Simulation summary

formula & space group & system & method & remark & work function φ [eV] & observed \\
\hline
Sc$_{4}$FeCo$_{3}$ & I4/mmm, no. 139 & (100) face, 10.8 Å thick film & HISS & - & 4.15 & - \\
YSc$_{4}$ & I4/m, no. 87 & (110) face, 15.5 Å thick film & HSE & - & 3.10 & - \\
Cr$_{3}$B$_{2}$ & P4/mbm, no. 127 & (101) face, 7.6 Å thick film & HSE & - & 4.22 & - \\
WRuNi$_{2}$ & I4/mmm, no. 139 & (100) face, 3.6 Å thick film & optPBE-vdW & - & 4.88 & - \\
V2MoMn & F-43m & (110) surface, 4.2 Å film & r²SCAN & - & 4.53 & - \\
Sc$_{5}$MnCu$_{4}$ & P4/mmm, no. 123 & (110) face, 4.5 Å thick film & DFT-LDA & - & 3.49 & - \\
Hf$_{2}$VS$_{4}$Te$_{2}$ & - & phosphorus dopant on a sulfur site (P$_{\mathrm{S}}$) (next to 1 Hf and 2 V) in a sheet, 1/12 substitution & r²SCAN & - & 5.67 & - \\
Ag$_{2}$V$_{3}$S$_{6}$Se & P$\bar{6}$2m, no. 189 & (10$\bar{1}$0) face, 4.7 Å thick film & r²SCAN+rVV10 & - & 5.20 & - \\
Hf$_{4}$AlP & P4/mcc, no. 124 & (101) face, 8.2 Å thick film & GGA-PBEsol & - & 3.67 & - \\
VCrFeSi & F-43m & (110) surface, 6.0 Å film & r²SCAN & doubtful & 4.50 & - \\
PdNiIn3 & P-3m1 & (10-10) surface, 7.7 Å film & DFT-LDA & - & 4.42 & - \\
MnFe$_{2}$Ni$_{2}$ & P4/mmm, no. 123 & (110) face, 6.9 Å thick film & GGA-PBEsol & doubtful & 4.65 & - \\
NbNi$_{3}$ & - & (0001) film, thickness of about 13 Å, with substitution of the outermost Nb by V & r²SCAN & doubtful & 4.99 & - \\
Mg$_{4}$Pt$_{2}$GaGe & P$\bar{6}$m2, no. 187 & (11$\bar{2}$0) face, 8.7 Å thick film & HSE & - & 4.21 & - \\
Fe$_{2}$O$_{3}$ & R$\bar{3}$c, no. 167 & (0001) face, 6.6 Å thick film & GGA-PBEsol & - & 4.14 & work function = 5.4 eV (α, single crystal, (0001) face, polished and annealed) \\
Mg$_{2}$La$_{8}$In & C2/m, no. 12 & (110) face, 10.4 Å thick film & HSE & - & 2.78 & - \\